{"formula": "sulvanite-type Cu3TaS4", "xc": "PET-OMat-S (machine-learned potential)", "E_f [eV per atom]": -0.6}